## CH3CH(CH3)N adsorbed on Al/Ni-terminated NiAl(110)
rev-vdW-DF2 results
remark: this method missed its lab check
ΔE_form with CH₄, NH₃ and H₂ gases as the energy reference: 1.47 eV

## alpha-quartz SiO₂, (As_Si–P_Si) defect complex, charge -1, spin 1/2, about C1 symmetry, nucleus: P with 4 O at 1.45 to 1.57 Å, part of the defect, 3.87 Å from the atom with the most spin
HSE06 results
remark: this charge is never the stable one; the isotropic part lacks core polarization
³¹P Fermi contact hyperfine constant: 22.5 MHz
dipolar ³¹P hyperfine coupling T (A∥ = A_iso + 2T): 2.23 MHz

## SiH₂(OH)-Si(GeH₃)₃/HF₂⁻ etch reaction (SiGe cluster model, Si-Si bond breaking, aqueous), 3 additional explicit water molecules, 1 M etchant, associative mechanism
ωB97M-V/C-PCM//B3LYP-D4 results
remark: this method missed its lab check
Gibbs free energy of the product complex relative to the separated reactants at 25 °C: -85.7 kJ mol⁻¹

## freestanding 1T-SnS₂ monolayer with one N adatom
HSE06 results
remark: the defect holds the carrier little better than the perfect sheet does; the same atoms are lower as another defect; such values missed their lab check
ε(2+/1+) − Ev: 0.25 eV
Ec − ε(2+/1+): 2.27 eV
charge-state transition energy E(+2/+1) on the absolute vacuum scale: -7.19 eV

## trigonal YOF, Nᵢ center, chemical potentials referenced to the elemental phases
rev-vdW-DF2 with HSE06 band edges results
remark: a lower state may be missing; not checked against measurements
formation energy (EF = Eg/2): 3.95 eV
thermodynamically stable charge state at EF = E_VBM + Eg/2: -1 e

## w-Al₀.₆₇Sc₀.₃₃N with Be at 18.8% of the metal sites and charge-balancing vacancies at 6.25% of the N sites, stress-free, Al₂₃Sc₁₆Be₉N₄₅ SQS supercell, one configuration
r2SCAN results
remark: the same calculation in r2SCAN+rVV10 missed its lab check
thickness-mode electromechanical coupling coefficient kt²: 22.7 %

## the aqueous oxidation of the Si-Ge bond of SiF3-GeH3 (a cluster model of SiGe) by HO2⁻, 3 further explicit waters, etchant at 1 mol/L, multistep oxidation
ωB97M-V/SMD//B3LYP-D4 results
remark: this method missed its lab check; no saddle was found, so a constrained structure stands in for it
electronic energy ΔE of the first TS (formation of the silicon-oxygen bond) with the isolated reactants as zero: -25.6 kJ mol⁻¹

## anatase-phase TiO₂ with 1 Ti replaced by Nd and 1 O replaced by F in a cell of 8 formula units, T = 0 K, single domain, strain fixed at the zero-stress geometry, most favorable configuration found, SG Cm, ideal anatase cell axes, a ≤ b
PBEsol results
remark: the same calculation in r2SCAN+rVV10 missed its lab check; the cell is polar, so this may be a frozen ferroelectric's response
relative permittivity εr in the b direction from the D–E chord between ±1 MV/cm: 115
field-induced polarization along b at 1 MV/cm: 10.09 μC/cm²
stored energy density ∫E dP from 0 to 1 MV/cm along b: 3.69 J/cm³